Sc4Pt2Sn (P63/mmc)
functional: r2SCAN
reflectance dip wavelength: 410 nm
reflectance at the dip: 36 %

Sc<sub>4</sub>Hf<sub>3</sub>O<sub>12</sub> (P-1)
functional: r2SCAN
conduction-band effective mass: 3.30 m_e